Crystal  Space group  Case  Theory  Volume [Å³ per atom]
Be2SSe  I-42d  at 5 GPa  PET-OMat-S (machine-learned potential)  15.0